DFT results

According to DFT-HSE06, a (100) film of Sc2Al3Ge2 (about 10 Å thick (on the ordered crystal's own axes), with In for the outermost Al) has a near-Fermi-level density of states (DOS, window half-width ≈ 0.2 eV) of 0.354 states/eV per atom.
At the DFT-PBEsol level, a (110)-oriented film of Co1 Ru1 Y2 (slab thickness of about 7 Å) shows a near-Fermi-level density of states (DOS, window half-width ≈ 0.2 eV) of 1.297 states/eV per atom, a spin polarization P close to the Fermi level of -51.53 % and a largest atomic spin magnetic moment of 0.898 Bohr magnetons.
At the DFT-PBEsol level, the (11-20) Au1 Cu1 Pt2 surface in P6_3/mmc, No. 194 (d_slab = 6.9 Å) (remark: doubtful) shows a near-Fermi-level density of states (DOS, window half-width ≈ 0.2 eV) of 0.691 states/eV per atom.
According to DFT-r2SCAN, a (110) film of BaSr2Zn (about 8 Å thick (on the ordered crystal's own axes), with Ca for the outermost Ba) (remark: doubtful) has a near-Fermi-level density of states (DOS, window half-width ≈ 0.2 eV) of 1.148 states/eV per atom.
At the WC level, the (11-20) Ga3 Y2 Zn1 surface in P3m1, No. 156 (d_slab = 8.7 Å) shows a near-Fermi-level density of states (DOS, window half-width ≈ 0.2 eV) of 0.503 states/eV per atom.
According to HSEsol, the (010) Au1 Ca4 N2 Sn1 surface in Amm2, No. 38 (d_slab = 5.2 Å) has a near-Fermi-level density of states (DOS, window half-width ≈ 0.2 eV) of 0.204 states/eV per atom.
At the DFT-PBEsol level, the (10-10) Pd1 Si1 Zr1 surface in P-62m, No. 189 (d_slab = 5.7 Å) shows a near-Fermi-level density of states (DOS, window half-width ≈ 0.2 eV) of 0.960 states/eV per atom.
At the DFT-HSE06 level, the (11-20) Cu1 Ga3 Sc2 surface in P3m1, No. 156 (d_slab = 10.5 Å) shows a near-Fermi-level density of states (DOS, window half-width ≈ 0.2 eV) of 0.330 states/eV per atom.
At the DFT-PBEsol level, C2 Cr3 in Cmcm, No. 63 shows a near-Fermi-level density of states (DOS, window half-width ≈ 0.2 eV) of 0.703 states/eV per atom.
According to SG4, the (010) Ge1 Ni1 Ta1 surface in Pnma, No. 62 (d_slab = 7.5 Å) has a near-Fermi-level density of states (DOS, window half-width ≈ 0.2 eV) of 0.803 states/eV per atom.
At the DFT (LDA) level, the (11-20) Al1 Cu7 surface in R-3m, No. 166 (d_slab = 5.2 Å) (remark: doubtful: the k-mesh, or the interpolation on it, may be too coarse) shows a near-Fermi-level density of states (DOS, window half-width ≈ 0.2 eV) of 0.338 states/eV per atom.
At the MS-PBEl level, a (010)-oriented film of Fe1 P1 Re1 (≈8 Å thick, Fe → Ru substitution at the outermost Fe sites) shows a near-Fermi-level density of states (DOS, window half-width ≈ 0.2 eV) of 0.833 states/eV per atom.